{"formula": "MnTe", "sg": "Cmcm", "case": "+1.2% uniaxial strain along [010]", "xc": "PBEsol", "net moment [μB/atom]": 0.00}